Within GW (G0W0 from HSE06), NaK3TiS4 [P-43m] (with the lattice vectors of NaAg3TiS4) is found to have a calculated bandgap energy of 3.50 eV.
Within GW (G0W0 from HSE06), ordered AlP0.2As0.8 [I-4] is found to have a calculated bandgap energy of 2.29 eV.
AlGa2B6 [R-3m] was studied in HSE06, where its calculated bandgap energy equals 0.00 eV.
Within HSE06, Y2ScAlN4 [R3m] is found to have a calculated bandgap energy of 1.22 eV.